| Formula | Symmetry | System | Functional | Remark | Result | experiment |
|---|---|---|---|---|---|---|
| FeSeF | P3m1, no. 156 | - | rev-vdW-DF2 | - | lattice parameter along the a axis 3.164 Å; c lattice constant 5.501 Å; crystal density 5.354 g/cm3; nearest-neighbor distance averaged over all atoms 2.221 Å; average distance d_avg from Fe to the 3 nearest atoms 2.123 Å | - |
| (1 0 0)-oriented orthorhombic molybdenum monoboride surface | - | 4.7-Å-thick slab | r2SCAN+SOC | - | near-Fermi-level density of states (DOS, window half-width ≈ 0.2 eV) 0.677 states/eV per atom | - |
| BaMgAsH | P3m1, no. 156 | - | SevenNet-0 (machine-learned potential) | - | Voigt–Reuss–Hill shear modulus 18.84 GPa; Young's modulus E in the Hill approximation 47.90 GPa; c11 82.05 GPa; c12 38.45 GPa; c13 18.22 GPa; c33 36.26 GPa | - |
| SiSe2 (silicon diselenide) | P21/c, no. 14 | W_{Si} (site 2 of 2), substituted fraction x = 1/8 | HISS | doubtful | calculated widest DOS gap near the Fermi level E_F 1.601 eV | undoped SiSe2 (phase not stated): band gap = 2.4 eV |
| Nb3Ir | Pm-3n | Si substituting for Ir, 1 in 8 | SevenNet-0 (machine-learned potential) | - | energy of substitution 0.28 eV | - |
| Sc3Rh7P4 | C2/m | neutral P vacancy (5-fold site), 28-atom cell, from the pure elements | GAM | doubtful: it includes the strain energy of another functional's geometry | defect formation energy 2.98 eV | - |
| (0001)-oriented PtPd3Bi8 surface | R-3, no. 148 | 3.9-Å-thick slab | DFT (PBEsol) | - | γ_surf 0.41 J/m2 | - |
| InAl2P3 | R3, no. 146 | - | DFT (r2SCAN) | - | lattice parameter along the a axis 6.860 Å; c lattice constant 19.56 Å | - |
| Si2CSn | Fmm2, no. 42 | - | PET-OMat-S (machine-learned potential) | - | ΔH_f 0.39 eV/atom | - |
| Ta5Au | Cmmm | - | EAM (force field) | doubtful: it relaxed to a cell whose proportions differ from the given one's by over 8%; without LO-TO splitting | highest-frequency Γ mode without LO–TO splitting 155 cm-1 | - |
| CaAlAsO | P63mc | (11-20) surface, 9.7 Å film | DFT (r2SCAN) | - | E_vac − E_VBM 4.84 eV | - |
| VSnPtS6 | Cm, no. 8 | - | HSE06+D3(BJ) | - | calculated band gap 0.00 eV | - |